First-principles data

Y2AgAl7 intermetallic (P-4m2, no. 115) by DFT-r2SCAN → average volume per atom 20 Å³ per atom